Experiment gives unstrained SiC (4H, P63mc) a band gap of 3.26 eV (below 5 K).
Q: What does HSE06@PBE give for 4H-SiC (space group P63mc, no. 186) (-1.2% biaxial strain in the (0001) plane)?
A: The theoretical band gap is 3.1 eV.

Task: estimate the LDA result for MgPbZn4S6 (space group R3m, no. 160) (on the lattice of MgCdZn4S6).
Answer: theoretical band gap 0.9 eV

Task: estimate the PBEsol result for CSi3O8 (space group Cmmm).
Answer: theoretical band gap 1.9 eV

Q: What does PBE give for ScTaO4 (space group P21) (on the lattice of YTaO4)?
A: The theoretical band gap is 3.3 eV.

Task: estimate the LDA result for H4AsF (space group P63mc, no. 186).
Answer: theoretical band gap 5.4 eV

Q: What does HSE06@PBE give for HgB2ZrO6 (space group R-3)?
A: The theoretical band gap is 3.9 eV.

Task: estimate the PBE result for Co2PtPd (space group Pmmm) (+1.5% biaxial strain in the (001) plane).
Answer: theoretical band gap 0.0 eV

In experiments on In2Ge2O7 (C2/m) at ambient pressure, the band gap is 4.43 eV.
Task: estimate the HSE06@PBE result for In2Ge2O7 (space group Fd-3m) (at 4 GPa).
Answer: theoretical band gap 3.2 eV

Q: What does LDA give for W4Mo2Ir3Ag3 (space group Pm) (-3% biaxial strain in the (001) plane)?
A: The theoretical band gap is 0.0 eV.

Q: What does r2SCAN give for Y4Sc2InGaN8 (space group Cm, no. 8) (-1.2% biaxial strain in the (001) plane)?
A: The theoretical band gap is 1.2 eV.

Task: estimate the LDA result for Ca2CuSbO4 (space group P4/mmm, no. 123) (at 5 GPa).
Answer: theoretical band gap 0.0 eV

Task: estimate the PBE result for IrRhCu6 (space group P-6m2, no. 187) (at 12 GPa).
Answer: theoretical band gap 0.0 eV

Q: What does PBEsol give for GeBi2SeTe3 (space group Imm2, no. 44)?
A: The theoretical band gap is 0.0 eV.

Task: estimate the revPBE result for BaCu (space group Pm-3m, no. 221).
Answer: theoretical band gap 0.0 eV

Task: estimate the r²SCAN0 result for GeSi3O8 (space group P2/m, no. 10).
Answer: theoretical band gap 6.9 eV

Q: What does PBE0@PBE give for CdZn2S3 (space group I-4m2, no. 119)?
A: The theoretical band gap is 3.3 eV.

Measurements on TlI (Cmcm) find a band gap of 2.79 eV.
Task: estimate the B3LYP result for CsCl-type TlI.
Answer: theoretical band gap 3.0 eV

Task: estimate the optB88-vdW result for TaVH (space group Cm, no. 8) (-3% biaxial strain in the (001) plane).
Answer: theoretical band gap 0.0 eV

Task: estimate the GLLB-SC result for Li2MgZrO4 (space group I-4m2).
Answer: theoretical band gap 6.1 eV

Q: What does HSE06@PBE give for BeCdZnSe3 (space group P3m1)?
A: The theoretical band gap is 2.1 eV.

Q: What does PBE give for HfZr3O8 (space group Pmm2, no. 25)?
A: The theoretical band gap is 4.1 eV.

Q: What does HSEsol give for BiVSe4 (space group P21/m, no. 11) (started as P21)?
A: The theoretical band gap is 1.4 eV.

As measured, Al0.25Ga0.75N (alloy) has an optical gap of 4.2 eV (film, nanostructure, 10 K, approximate absorption edge, waveguide layer in GaN quantum dot heterostructure, photoluminescence excitation).
Q: What does HSE06@PBE give for Ga3AlN4 (space group P-43m) (+0.5% uniaxial strain along [111])?
A: The theoretical band gap is 3.6 eV.

Q: What does HSE03 give for TaSbO5 (space group Amm2, no. 38)?
A: The theoretical band gap is 2.7 eV.